First-principles data

Q: What does DFT-PBEsol give for Mg1 Te8 Zn7 [I-42m]?
A: The harmonic mean of the directional hole effective masses is 0.205 mₑ.

Task: estimate the DFT-r2SCAN result for C24H56BiI9N4 [P-1] (-1.5% axial strain in the [010] direction) (remark: doubtful: the cell isn't fully relaxed).
Answer: harmonic mean of the directional hole effective masses 2.827 mₑ, E_strain 0.116 meV/atom and longitudinal stress in uniaxial tension (+) or compression (−) -0.200 GPa

Q: What does DFT-r2SCAN give for Al1 K1 Se1 Te1 [P21]?
A: The harmonic mean of the directional hole effective masses is 1.330 mₑ and the relative energy E_rel (reference: I212121 ordering) is -12.64 meV/atom.

Task: estimate the DFT-r2SCAN result for Ag3 Fr1 S2 [P-3m1].
Answer: harmonic mean of the directional hole effective masses 0.636 mₑ, shear modulus (VRH average) 7.10 GPa, E_VRH 17.94 GPa, elastic tensor component C11 31.85 GPa and elastic tensor component C12 12.01 GPa

Q: What does DFT-PBEsol give for Ag1 Cl1 H2 O1 [Pmma] ((001) biaxial strain, ε_∥ = +2%, ε_⊥ = 0) (remark: doubtful)?
A: The harmonic mean of the directional hole effective masses is 0.961 mₑ.

Q: What does optB88-vdW give for Cd1 F4 H2 [C2/m] (under 7.5 GPa)?
A: The harmonic mean of the directional hole effective masses is 2.738 mₑ.

Task: estimate the DFT (LDA) result for Li2MgI4 [Cmmm] (remark: doubtful).
Answer: harmonic mean of the directional hole effective masses 0.584 mₑ

Q: What does optB86b-vdW give for Cl6 Sn1 Ti1 [Fm-3m]?
A: The harmonic mean of the directional hole effective masses is 0.341 mₑ.

Q: What does DFT-PBEsol give for Bi2 Cl1 S4 Sc1 [C2/m]?
A: The harmonic mean of the directional hole effective masses is 0.624 mₑ, the shear modulus (VRH average) is 31.94 GPa, the E_VRH is 79.84 GPa, the Poisson's ratio (Voigt–Reuss–Hill average) is 0.250 and the polycrystalline longitudinal sound velocity is 4.044 km s⁻¹.

Q: What does DFT-PBEsol give for tetragonal SiS2 [I-42d] (under 6 GPa) (remark: doubtful)?
A: The harmonic mean of the directional hole effective masses is 0.506 mₑ.

Task: estimate the DFT-HSE06 result for ScAg3As2O8 [C2/m] (+2.4% biaxial strain in the (100) plane, other dimensions held) (remark: doubtful).
Answer: harmonic mean of the directional hole effective masses 2.761 mₑ

Q: What does rev-vdW-DF2 give for Mo2 S3 Se3 W1 [Cm]?
A: The harmonic mean of the directional hole effective masses is 0.809 mₑ.

Task: estimate the optB88-vdW result for Br4 Cl2 In1 Lu1 [C2].
Answer: harmonic mean of the directional hole effective masses 1.359 mₑ

Q: What does DFT-PBEsol give for Cu2 Se3 Si1 [Cc]?
A: The harmonic mean of the directional hole effective masses is 0.162 mₑ and the median optical transition energy E_med is 3.113 eV.

Q: What does DFT-HSE06 give for C4H7I2NTe2 [Cc] (+3.6% axial strain in the [001] direction) (remark: doubtful)?
A: The harmonic mean of the directional hole effective masses is 3.540 mₑ.

Q: What does DFT-r2SCAN give for BaAl2GeO6 [R-3] (remark: doubtful: two programs disagree under PBEsol)?
A: The harmonic mean of the directional hole effective masses is 1.906 mₑ.

Task: estimate the rVV10 result for C12H6N2O2S2 [P21/c] (remark: doubtful).
Answer: harmonic mean of the directional hole effective masses 7.681 mₑ

Task: estimate the DFT-r2SCAN result for Be1 Cd1 Hg1 Te3 [Cm].
Answer: harmonic mean of the directional hole effective masses 0.211 mₑ, shear modulus (VRH average) 19.54 GPa, E_VRH 51.26 GPa, Poisson's ratio (Voigt–Reuss–Hill average) 0.312 and polycrystalline longitudinal sound velocity 3.345 km s⁻¹

Q: What does rev-vdW-DF2 give for Pb4SSe2Te [C2/m] (+1.5% biaxial strain in the (001) plane) (remark: doubtful)?
A: The harmonic mean of the directional hole effective masses is 0.128 mₑ.

Q: What does WC give for Mg1 Pb4 S5 [I4]?
A: The harmonic mean of the directional hole effective masses is 0.314 mₑ.

Task: estimate the DFT-r2SCAN result for LiSeAsS [Cm] (-0.5% biaxial strain in the (100) plane) (remark: doubtful).
Answer: harmonic mean of the directional hole effective masses 0.098 mₑ

Q: What does DFT-PBEsol give for Be3 Mg3 Se1 Te5 [P3m1]?
A: The harmonic mean of the directional hole effective masses is 0.508 mₑ, the shear modulus (VRH average) is 17.47 GPa, the E_VRH is 46.62 GPa, the elastic tensor component C11 is 73.77 GPa and the elastic tensor component C12 is 31.13 GPa.

Q: What does TASK give for Ag3 Cl1 I2 [Imm2]?
A: The harmonic mean of the directional hole effective masses is 0.670 mₑ.

Task: estimate the DFT (LDA) result for a sheet of Ge2Bi2Se5.
Answer: harmonic mean of the directional hole effective masses 0.718 mₑ

Q: What does GLLB-SC give for As2SO2 [C2] (+4.5% biaxial strain in the (001) plane)?
A: The harmonic mean of the directional hole effective masses is 1.339 mₑ.

Q: What does r2SCAN+D3(BJ) give for matlockite-type BiOBr (biaxial ε_∥ = -1.5%, (001) plane)?
A: The harmonic mean of the directional hole effective masses is 0.965 mₑ, the median optical transition energy E_med is 6.026 eV, the E_strain is 4.635 meV/atom and the average in-plane stress (tensile positive) is -2.336 GPa.

Task: estimate the DFT-r2SCAN result for SrAl2PtO6 [R-3].
Answer: harmonic mean of the directional hole effective masses 2.302 mₑ and median optical transition energy E_med 8.055 eV

Q: What does MVS give for C20H12Cl2N4O4 [Cc]?
A: The harmonic mean of the directional hole effective masses is 6.031 mₑ.

Task: estimate the DFT-PBEsol result for S1 Te2 Zn3 [P3m1] (+1% axial strain along [1-100] at fixed cross-section) (remark: doubtful: the gap is so narrow that the bands may be inverted).
Answer: harmonic mean of the directional hole effective masses 0.224 mₑ

Q: What does DFT-PBEsol give for K2 Se5 [C2/m]?
A: The harmonic mean of the directional hole effective masses is 0.408 mₑ.

Q: What does DFT-PBEsol give for Co1 Cs1 H6 Zn1 [P312] (remark: doubtful)?
A: The harmonic mean of the directional hole effective masses is 2.619 mₑ.

Task: estimate the r2SCAN+D3(BJ)-ATM result for hexachlorobenzene (C6Cl6) (biaxial ε_∥ = +0.5%, (100) plane).
Answer: harmonic mean of the directional hole effective masses 3.121 mₑ, E_strain 0.032 meV/atom and average in-plane stress (tensile positive) 0.083 GPa